Relaxed structures from a DFT study of a free-standing (101) film of 6 cation layers cut from anatase (I41/amd) TiO2; 2×1 cell, bare, doped with 1 Ca for Ti and 1 O vacancy per 39 Å² cell

They can include metastable forms, forms that only their symmetry keeps from distorting, and reference structures, such as a clean host or a free molecule. Many lattices were held, and may come from another functional. Learned potentials proposed many of the starting structures, and made any amorphous part.

A film (1 Ca, 47 O and 23 Ti atoms), relaxed in r2SCAN+rVV10:
71
Lattice="7.5494 0 0 1.8873 5.1251 0 0 0 33.9" pbc="T T F"
O 3.758 3.177 6.991
O 7.533 3.178 6.992
O 3.758 0.165 7.64
O 7.533 0.165 7.64
Ti 3.758 4.778 7.852
Ti 7.534 4.778 7.856
O 1.871 1.616 8.396
O 5.646 1.615 8.396
Ti 3.758 1.998 8.407
Ti 7.533 2 8.409
O 3.757 3.842 9.359
O 7.534 3.841 9.362
O 3.758 1.596 10.449
O 7.533 1.595 10.452
Ti 3.756 3.346 11.283
Ti 7.535 3.342 11.294
O 1.871 3.752 11.373
O 5.645 3.752 11.372
O 1.87 0.119 11.925
O 5.646 0.118 11.927
Ti 3.758 0.484 12.017
Ti 7.533 0.491 12.02
O 3.758 2.307 12.83
O 7.534 2.304 12.835
O 3.758 0.119 13.969
O 7.534 0.118 13.976
Ti 3.755 1.927 14.736
Ti 7.538 1.914 14.765
O 1.873 2.308 14.871
O 5.646 2.311 14.865
O 3.758 3.79 15.436
O 7.536 3.788 15.439
Ti 1.871 4.168 15.566
Ti 5.648 4.151 15.555
O 3.763 0.87 16.319
O 7.533 0.866 16.335
O 1.87 3.816 17.494
O 5.647 3.817 17.479
Ti 3.751 0.537 18.199
Ti 7.544 0.501 18.274
O 1.873 0.899 18.368
O 5.648 0.902 18.372
O 3.758 2.373 18.95
O 7.537 2.37 18.961
Ti 5.652 2.729 19.079
Ti 1.872 2.762 19.099
O 1.881 4.573 19.849
O 5.649 4.597 19.804
O 1.863 2.398 21.012
O 5.646 2.435 21.006
Ti 5.623 4.312 21.65
Ti 1.878 4.193 21.828
O 7.543 4.669 21.848
O 3.757 4.589 21.89
O 3.757 0.995 22.445
O 7.537 0.949 22.495
Ti 5.655 1.319 22.6
Ti 1.855 1.371 22.631
O 5.779 3.28 23.293
O 1.801 3.121 23.39
O 1.879 0.798 24.501
O 5.634 1.092 24.553
Ti 5.711 2.886 25.023
O 3.775 2.986 25.241
Ti 1.911 2.599 25.534
O 7.542 2.922 25.545
Ti 3.773 4.901 26.024
O 5.493 4.294 26.401
Ca 7.569 4.999 26.411
O 2.08 4.297 26.503
O 1.975 1.418 26.909

A film (1 Ca, 47 O and 23 Ti atoms), relaxed in r2SCAN+rVV10:
71
Lattice="7.5494 0 0 1.8873 5.1251 0 0 0 34.5" pbc="T T F"
O 3.785 3.177 7.023
O 7.564 3.176 7.013
O 3.786 0.165 7.664
O 7.562 0.166 7.663
Ti 3.788 4.777 7.885
Ti 7.559 4.778 7.868
O 1.9 1.615 8.426
O 5.673 1.616 8.419
Ti 3.787 2.001 8.44
Ti 7.561 1.996 8.434
O 3.79 3.841 9.391
O 7.557 3.848 9.379
O 3.787 1.597 10.486
O 7.559 1.601 10.468
Ti 3.79 3.343 11.325
Ti 7.555 3.354 11.291
O 1.898 3.756 11.392
O 5.673 3.755 11.403
O 1.901 0.122 11.953
O 5.67 0.123 11.95
Ti 7.561 0.48 12.044
Ti 3.785 0.496 12.059
O 7.56 2.318 12.843
O 3.787 2.308 12.87
O 3.781 0.124 14.022
O 7.563 0.132 13.981
Ti 7.55 1.955 14.723
Ti 3.795 1.913 14.806
O 1.901 2.322 14.888
O 5.671 2.318 14.899
O 3.793 3.794 15.48
O 7.554 3.801 15.456
Ti 1.903 4.148 15.584
Ti 5.672 4.178 15.625
O 7.554 0.904 16.31
O 3.797 0.866 16.387
O 1.894 3.862 17.48
O 5.671 3.824 17.571
Ti 7.542 0.601 18.146
Ti 3.789 0.474 18.335
O 1.909 0.919 18.375
O 5.665 0.875 18.43
O 3.801 2.371 18.961
O 7.548 2.398 18.954
Ti 1.916 2.724 19.109
Ti 5.663 2.736 19.199
O 1.953 4.685 19.762
O 5.639 4.529 19.991
O 1.945 2.52 20.944
O 5.609 2.249 21.094
Ti 1.928 4.349 21.501
Ti 5.572 4.066 21.947
O 7.687 4.297 22.082
O 3.74 4.246 22.166
O 7.516 0.906 22.381
Ti 5.734 1.149 22.645
O 3.937 0.624 22.691
Ca 1.97 1.428 22.868
O 5.675 2.907 23.592
O 5.922 0.686 24.658
O 1.796 0.984 25.063
Ti 5.74 2.627 25.496
O 3.672 3.027 25.652
O 7.653 2.98 25.72
Ti 1.918 2.548 26.243
Ti 7.61 4.99 26.194
O 5.69 4.431 26.286
Ti 3.792 4.909 26.344
O 1.9 4.444 26.767
O 5.573 1.485 26.973
O 2.011 1.281 27.487

A film (1 Ca, 47 O and 23 Ti atoms), relaxed in r2SCAN+rVV10:
71
Lattice="7.5494 0 0 1.8873 5.1251 0 0 0 34.1" pbc="T T F"
O 3.792 3.081 7.018
O 7.565 3.084 7.019
O 3.791 0.07 7.668
O 7.565 0.07 7.666
Ti 3.79 4.682 7.876
Ti 7.565 4.684 7.882
O 1.903 1.521 8.422
O 5.679 1.52 8.424
Ti 3.791 1.903 8.439
Ti 7.567 1.905 8.433
O 7.564 3.746 9.388
O 3.789 3.751 9.385
O 3.79 1.504 10.474
O 7.564 1.501 10.477
Ti 3.788 3.247 11.308
Ti 7.564 3.256 11.315
O 1.901 3.66 11.396
O 5.676 3.656 11.401
O 1.9 0.027 11.948
O 5.677 0.025 11.95
Ti 7.566 0.397 12.035
Ti 3.786 0.388 12.055
O 3.781 2.216 12.854
O 7.568 2.21 12.86
O 0.012 0.025 14.004
O 3.789 0.03 13.987
Ti 3.786 1.826 14.763
Ti 7.561 1.842 14.777
O 1.898 2.222 14.898
O 5.674 2.222 14.882
O 3.781 3.702 15.458
O 7.567 3.696 15.47
Ti 1.904 4.081 15.571
Ti 5.669 4.059 15.607
O 3.786 0.78 16.335
O 7.555 0.779 16.36
O 1.912 3.743 17.545
O 5.664 3.711 17.485
Ti 3.791 0.463 18.246
Ti 7.547 0.489 18.273
O 1.892 0.89 18.372
O 5.675 0.85 18.392
O 7.559 2.321 19.028
O 3.782 2.29 19.112
Ti 1.897 2.714 19.1
Ti 5.665 2.725 19.182
O 5.628 4.523 19.745
O 1.931 4.533 19.884
O 5.776 2.356 21.127
O 1.773 2.413 21.177
Ti 1.894 4.208 21.79
Ca 5.742 4.475 21.884
O 3.457 5.018 22.205
O 7.955 5.083 22.179
O 3.806 1.405 22.833
Ti 5.596 1.682 22.812
Ti 2.04 1.6 22.875
O 1.794 3.266 23.6
O 5.908 3.221 23.728
O 5.857 0.946 24.69
O 1.727 1.005 24.697
O 3.814 3.206 25.597
Ti 1.925 2.825 25.696
Ti 5.736 2.835 25.655
O 7.614 3.188 25.839
Ti 1.911 0.028 26.191
Ti 5.725 0.06 26.214
O 5.695 4.684 26.336
O 1.958 4.648 26.49
O 2.024 1.619 27.069
O 5.648 1.632 27.082

A film (1 Ca, 47 O and 23 Ti atoms), relaxed in r2SCAN+rVV10:
71
Lattice="7.5494 0 0 1.8873 5.1251 0 0 0 34.1" pbc="T T F"
O 3.722 3.124 6.993
O 7.495 3.124 6.994
O 3.721 0.109 7.644
O 7.496 0.109 7.644
Ti 3.721 4.724 7.858
Ti 7.497 4.722 7.858
O 1.834 1.561 8.396
O 5.609 1.561 8.399
Ti 3.722 1.944 8.407
Ti 7.496 1.946 8.409
O 3.721 3.786 9.364
O 7.498 3.785 9.363
O 3.718 1.537 10.448
O 7.499 1.538 10.449
Ti 3.721 3.291 11.29
Ti 7.498 3.283 11.295
O 1.836 3.692 11.376
O 5.609 3.693 11.37
O 1.835 0.06 11.929
O 5.608 0.063 11.915
Ti 3.724 0.431 12.005
Ti 7.494 0.433 12.015
O 3.731 2.24 12.83
O 7.493 2.245 12.834
O 3.735 0.053 13.97
O 7.48 0.053 13.961
Ti 3.721 1.861 14.745
Ti 7.503 1.846 14.768
O 1.838 2.243 14.851
O 5.613 2.241 14.879
O 3.725 3.728 15.4
O 7.497 3.719 15.459
Ti 1.838 4.102 15.544
Ti 5.611 4.098 15.538
O 3.712 0.806 16.331
O 7.533 0.785 16.315
O 1.878 3.729 17.467
O 5.548 3.753 17.482
Ti 3.729 0.456 18.229
Ti 7.514 0.387 18.269
O 5.62 0.837 18.305
O 1.854 0.768 18.433
O 7.504 2.297 18.823
O 3.729 2.285 19.009
Ti 5.644 2.648 19.016
Ti 1.816 2.667 19.075
O 1.762 4.489 19.827
O 5.83 4.493 19.827
O 1.606 2.31 20.948
O 5.721 2.308 20.975
Ti 5.534 4.096 21.65
O 3.774 4.234 21.719
Ti 1.992 3.873 21.818
O 7.068 0.447 22.347
O 4.027 0.645 22.384
Ti 5.632 1.449 22.69
Ca 1.707 1.103 22.769
O 5.859 3.181 23.356
O 1.955 3.224 23.509
O 5.712 1.011 24.637
O 2.163 0.988 24.84
O 7.688 3.243 25.54
Ti 2.067 2.844 25.581
Ti 5.807 2.837 25.595
O 3.933 3.268 25.572
Ti 5.8 0.047 26.145
Ti 2.053 0.109 26.335
O 2.023 4.696 26.385
O 5.833 4.649 26.479
O 5.829 1.687 26.991
O 2.01 1.756 27.107

A film (1 Ca, 47 O and 23 Ti atoms), relaxed in r2SCAN+rVV10:
71
Lattice="7.5494 0 0 1.8873 5.1251 0 0 0 34.1" pbc="T T F"
O 3.711 3.04 7.009
O 7.498 3.035 7.004
O 3.715 0.028 7.647
O 7.494 0.026 7.66
Ti 3.719 4.642 7.873
Ti 7.49 4.635 7.854
O 1.832 1.475 8.419
O 5.602 1.478 8.404
Ti 3.719 1.862 8.421
Ti 7.489 1.856 8.434
O 3.728 3.699 9.379
O 7.477 3.716 9.368
O 3.718 1.457 10.479
O 7.488 1.468 10.454
Ti 3.715 3.225 11.309
Ti 7.485 3.203 11.279
O 1.826 3.624 11.371
O 5.601 3.621 11.4
O 7.482 5.116 11.944
Ti 3.72 0.367 12.031
O 3.72 5.107 11.95
Ti 7.481 0.336 12.065
O 7.493 2.18 12.829
O 3.7 2.176 12.86
O 3.724 0.011 14.042
O 9.374 5.101 13.958
Ti 7.492 1.84 14.733
Ti 3.707 1.862 14.784
O 1.829 2.224 14.895
O 5.592 2.283 14.851
O 3.714 3.708 15.529
O 7.483 3.668 15.601
Ti 5.595 4.1 15.595
Ti 1.81 4.102 15.662
O 7.407 0.777 16.217
O 3.775 0.796 16.388
O 1.936 3.752 17.611
O 5.492 3.806 17.701
Ti 3.794 0.467 18.296
Ca 7.678 0.769 18.325
O 5.376 1.265 18.696
O 2.335 1.393 18.716
O 7.567 2.789 19.335
Ti 1.802 3.1 19.318
Ti 5.802 2.952 19.41
O 5.593 4.687 20.091
O 2.126 4.684 20.169
O 2.04 2.48 21.235
O 5.507 2.488 21.234
Ti 1.955 4.318 22.055
Ti 5.679 4.322 22.079
O 7.589 4.675 22.087
O 3.82 4.669 22.262
O 7.581 1.086 22.634
O 3.817 1.018 22.768
Ti 5.699 1.432 22.788
Ti 1.929 1.486 22.781
O 1.896 3.197 23.635
O 5.754 3.184 23.615
O 5.733 0.935 24.702
O 1.888 0.956 24.727
Ti 1.93 2.779 25.68
Ti 5.706 2.791 25.66
O 3.817 3.173 25.653
O 7.593 3.167 25.705
Ti 1.921 0.009 26.221
Ti 5.708 0.007 26.218
O 5.703 4.624 26.413
O 1.929 4.619 26.452
O 1.951 1.605 27.096
O 5.687 1.61 27.073

A film (1 Ca, 47 O and 23 Ti atoms), relaxed in r2SCAN+rVV10:
71
Lattice="7.5494 0 0 1.8873 5.1251 0 0 0 34.1" pbc="T T F"
O 3.664 2.959 7.044
O 7.439 2.952 7.01
O 5.545 5.075 7.673
O 9.329 5.081 7.657
Ti 7.434 4.554 7.844
Ti 3.662 4.568 7.9
O 1.782 1.394 8.444
O 5.545 1.401 8.428
Ti 3.667 1.788 8.454
Ti 7.434 1.771 8.454
O 3.648 3.629 9.411
O 7.441 3.646 9.363
O 7.441 1.382 10.449
O 3.671 1.405 10.539
Ti 7.441 3.174 11.267
Ti 3.663 3.213 11.353
O 1.778 3.576 11.43
O 5.543 3.644 11.365
O 3.665 5.082 12.038
Ti 3.661 0.345 12.075
Ti 7.411 0.348 12.128
O 7.434 5.045 12.089
O 7.324 2.137 12.741
O 3.746 2.15 12.909
O 1.89 5.102 14.106
O 3.584 0.025 14.219
Ti 3.812 1.794 14.832
Ca 7.726 2.118 14.82
O 5.408 2.588 15.197
O 2.374 2.761 15.24
Ti 1.803 4.458 15.813
O 7.569 4.122 15.854
Ti 5.804 4.268 15.927
O 3.726 0.91 16.596
O 7.82 0.917 16.656
O 5.509 3.851 17.749
O 2.034 3.853 17.756
Ti 7.63 0.561 18.533
Ti 3.805 0.574 18.556
O 5.717 0.931 18.583
O 1.945 0.923 18.764
O 7.594 2.453 19.154
O 3.829 2.385 19.276
Ti 1.938 2.836 19.314
Ti 5.713 2.78 19.336
O 1.91 4.603 20.126
O 5.778 4.584 20.101
O 5.736 2.397 21.241
O 1.915 2.414 21.261
Ti 1.946 4.213 22.077
Ti 5.724 4.219 22.068
O 3.836 4.591 22.134
O 7.608 4.585 22.184
O 3.834 0.959 22.691
O 7.608 0.954 22.726
Ti 1.944 1.364 22.783
Ti 5.723 1.359 22.795
O 1.962 3.111 23.64
O 5.712 3.114 23.626
O 1.958 0.861 24.718
O 5.712 0.87 24.721
Ti 1.95 2.706 25.671
Ti 5.723 2.706 25.677
O 3.838 3.088 25.694
O 7.611 3.091 25.676
Ti 3.838 5.054 26.225
Ti 7.611 5.052 26.225
O 1.948 4.541 26.434
O 5.726 4.541 26.443
O 1.944 1.527 27.088
O 5.731 1.527 27.09

A film (1 Ca, 47 O and 23 Ti atoms), relaxed in r2SCAN+rVV10:
71
Lattice="7.5494 0 0 1.8873 5.1251 0 0 0 34.2" pbc="T T F"
O 7.538 3.365 6.975
O 3.763 3.297 7.1
O 7.542 0.281 7.667
O 3.756 0.266 7.773
Ti 7.524 4.918 7.935
Ti 3.769 4.878 7.966
Ti 7.545 2.124 8.309
O 5.646 1.749 8.382
O 1.878 1.753 8.419
Ti 3.757 2.121 8.528
O 7.525 3.925 9.411
O 3.762 3.942 9.479
O 7.512 1.619 10.281
O 3.796 1.644 10.583
Ti 3.766 3.304 11.432
Ti 7.515 3.41 11.358
O 1.865 3.732 11.38
O 5.644 3.806 11.521
Ti 7.551 0.556 11.688
O 5.696 0.096 12.099
O 1.827 0.153 12.106
Ti 3.724 0.501 12.316
O 7.52 2.123 12.695
O 3.722 2.359 13.009
O 3.776 0.197 14.153
Ca 7.507 1.782 14.894
Ti 3.744 2.029 15.03
O 5.532 2.503 15.167
O 1.971 2.316 15.257
O 3.682 4.003 15.619
O 7.612 4.065 15.6
Ti 5.76 4.226 15.834
Ti 1.885 3.966 16.22
O 3.796 0.918 16.638
O 7.568 0.652 16.797
O 5.705 3.772 17.76
O 1.853 3.6 17.954
Ti 3.798 0.458 18.535
Ti 7.547 0.442 18.641
O 1.913 0.768 18.81
O 5.662 0.805 18.751
O 3.798 2.302 19.307
O 7.552 2.253 19.356
Ti 5.675 2.715 19.395
Ti 1.915 2.584 19.574
O 5.689 4.466 20.174
O 1.892 4.425 20.259
O 5.665 2.285 21.337
O 1.904 2.252 21.416
Ti 5.676 4.097 22.138
Ti 1.895 4.117 22.186
O 3.791 4.465 22.279
O 7.556 4.468 22.269
O 3.787 0.833 22.824
O 7.56 0.83 22.842
Ti 5.665 1.259 22.892
Ti 1.908 1.22 22.974
O 5.673 2.993 23.728
O 1.901 2.986 23.774
O 5.668 0.753 24.833
O 1.906 0.737 24.865
Ti 1.9 2.604 25.799
Ti 5.674 2.592 25.779
O 3.789 2.978 25.816
O 7.56 2.981 25.799
Ti 7.558 4.944 26.341
Ti 3.792 4.941 26.382
O 1.899 4.427 26.571
O 5.676 4.429 26.568
O 1.896 1.42 27.225
O 5.679 1.42 27.2
